Computed values

formula  symmetry  case  functional  remark  result
CsCl-type MgPd  Pm-3m  +1% uniaxial strain along [001]  PET-MAD-S 1.6 (machine-learned potential)  -  energy relative to the unstrained cell 0.089 meV/atom; uniaxial stress, positive in tension 0.225 GPa
orthorhombic sodium germanate  Cmc2₁  (001)-plane biaxial strain: -3%  DFT-r2SCAN  -  energy relative to the unstrained cell 11.55 meV/atom; mean in-plane stress, positive in tension -4.525 GPa
monoclinic Zn₂GeSiN₄  Pc  (100)-plane biaxial strain: +0.5%  PET-OMat-S (machine-learned potential)  -  energy relative to the unstrained cell 0.721 meV/atom; mean in-plane stress, positive in tension 2.008 GPa
Ba2BiTaO6  Pmm2  +2% uniaxial strain along [001]  DFT-PBE  -  energy relative to the unstrained cell 0.789 meV/atom; uniaxial stress, positive in tension 0.700 GPa
orthorhombic Ba₂SrTi₃O₉  Pmm2  uniaxially strained by -3.6% along [001]  rigid-ion Morse (force field)  doubtful  energy relative to the unstrained cell 8.128 meV/atom; uniaxial stress, positive in tension -5.969 GPa
orthorhombic FeNiB  Ima2  +3.6% biaxial (001) strain at constant perpendicular cell length  PET-OMat-S (machine-learned potential)  -  energy relative to the unstrained cell 33.89 meV/atom; mean in-plane stress, positive in tension 15.51 GPa
rhombohedral ordered Hf₀.₂₅Zr₀.₇₅N  R-3m  uniaxially strained by -2.25% along [0001]  PET-OMat-S (machine-learned potential)  -  energy relative to the unstrained cell 5.061 meV/atom; uniaxial stress, positive in tension -6.035 GPa
AlCu  P21/m  +1% biaxial strain in the (010) plane  DFT-PBEsol  doubtful  energy relative to the unstrained cell 1.622 meV/atom
LaYAl2O6  R32  +1% biaxial strain in the (0001) plane  DFT-PBE  -  energy relative to the unstrained cell 2.702 meV/atom; mean in-plane stress, positive in tension 4.271 GPa
roquesite (copper indium sulfide)  -  uniaxially strained by +1.5% along [110]  DFT-PBEsol  -  energy relative to the unstrained cell 0.927 meV/atom; uniaxial stress, positive in tension 1.071 GPa
monoclinic ordered GeS₀.₅Se₁.₅  C2  (001)-plane biaxial strain: +1.2%  DFT-r2SCAN  -  energy relative to the unstrained cell 0.886 meV/atom; mean in-plane stress, positive in tension 0.471 GPa
In2Ga2As3Sb  Pm  +3% biaxial strain in the (001) plane  PBEsol+D3(BJ)  -  energy relative to the unstrained cell 16.44 meV/atom; mean in-plane stress, positive in tension 3.305 GPa
4H-ZnS  P63mc  +1.5% biaxial strain in the (0001) plane  DFT (LDA)  doubtful  energy relative to the unstrained cell 4.069 meV/atom
Ga2Al2NP3  Pm  +3% shear strain between [010] and [001]  GFN1-xTB (tight binding)  -  energy relative to the unstrained cell 2.035 meV/atom; shear stress 1.108 GPa
monoclinic Co₃NiSi₈  C2/m  (100)-plane biaxial strain: +1.6%  DFT-PBE  doubtful  energy relative to the unstrained cell 6.571 meV/atom
rock-salt sodium bromide  Fm-3m  (001)-plane biaxial strain: -1.2%  DFT-PBE  -  energy relative to the unstrained cell 1.620 meV/atom; mean in-plane stress, positive in tension -0.593 GPa
monoclinic Ti₄TaW₃C₄  Cm  +3% biaxial (001) strain at constant perpendicular cell length  PET-MAD-S 1.6 (machine-learned potential)  -  energy relative to the unstrained cell 34.44 meV/atom; mean in-plane stress, positive in tension 13.50 GPa
trigonal Cd₄SSeTe₂  P3m1  (0001)-plane biaxial strain: -1.5%  Stillinger-Weber (force field)  -  energy relative to the unstrained cell 3.917 meV/atom; mean in-plane stress, positive in tension -1.404 GPa
chalcopyrite silver aluminium telluride  -  (001)-plane biaxial strain: +1.6%  PET-OMat-S (machine-learned potential)  -  energy relative to the unstrained cell 2.035 meV/atom; mean in-plane stress, positive in tension 0.597 GPa
MnCo  R-3m  -1% uniaxial strain along [11-20]  MACE-MPA-0 (machine-learned potential)  -  energy relative to the unstrained cell 0.906 meV/atom; uniaxial stress, positive in tension -2.767 GPa
MgZnO2  Pm  -1.5% biaxial strain in the (001) plane  MACE-MPA-0+D3(BJ) (machine-learned potential)  -  energy relative to the unstrained cell 2.915 meV/atom; mean in-plane stress, positive in tension -2.569 GPa
MoSSe  -  isolated sheet, in-plane strain: +1.2%, biaxial  Stillinger-Weber (force field)  -  energy relative to the unstrained cell 3.360 meV/atom; mean in-plane stress, positive in tension 1.459 N/m
CuAu-ordered Al₀.₅Ga₀.₅N  P-4m2  (001)-plane biaxial strain: -2%  DFT-PBEsol  -  energy relative to the unstrained cell 7.620 meV/atom; mean in-plane stress, positive in tension -5.732 GPa
TiWO5  Pmm2  -0.8% uniaxial strain along [010]  DFT-PBE  -  energy relative to the unstrained cell 0.647 meV/atom; uniaxial stress, positive in tension -1.663 GPa
orthorhombic Fe₃Ni₂  Fmmm  (001)-plane biaxial strain: +1%  MACE-MPA-0 (machine-learned potential)  -  energy relative to the unstrained cell 2.025 meV/atom; mean in-plane stress, positive in tension 2.724 GPa
trigonal SnGe₆Pb  P3m1  (0001)-plane biaxial strain: +2.25%  AM05  doubtful  energy relative to the unstrained cell 8.652 meV/atom
CuPt-ordered Ga₀.₅Al₀.₅As  R3m  (0001)-plane biaxial strain: +3.6%  DFT-PBE  -  energy relative to the unstrained cell 25.88 meV/atom; mean in-plane stress, positive in tension 4.609 GPa
HfPtS₄  -  isolated sheet, in-plane strain: +0.5%, biaxial  RPBE  -  energy relative to the unstrained cell 0.381 meV/atom; mean in-plane stress, positive in tension 0.395 N/m
CdZnCl2Br2  Cm  +1% biaxial strain in the (100) plane  r2SCAN+D3(BJ)  -  energy relative to the unstrained cell 1.049 meV/atom; mean in-plane stress, positive in tension 0.810 GPa
Ba2LaCu3O7  Pmmm  +3% biaxial strain in the (001) plane  DFT-PBE  -  energy relative to the unstrained cell 17.16 meV/atom; mean in-plane stress, positive in tension 6.261 GPa
hexagonal ordered Hf₀.₅Zr₀.₅N  P-6m2  (0001)-plane biaxial strain: -0.8%  PET-OMat-S (machine-learned potential)  -  energy relative to the unstrained cell 2.596 meV/atom; mean in-plane stress, positive in tension -4.395 GPa
alpha-germanium monotelluride  R3m  (10-10)-plane biaxial strain: -2.4%  DFT-r2SCAN  -  energy relative to the unstrained cell 4.735 meV/atom; mean in-plane stress, positive in tension -0.155 GPa